According to PBEsol, Cu4In3AlO8 (C2/m) (-0.75% biaxial strain in the (001) plane) has a volume of 12.7 Å3/atom. At the PBE level, Ta₂AsP (Imm2) (-2.25% biaxial strain in the (001) plane) shows a volume of 16.4 Å3/atom.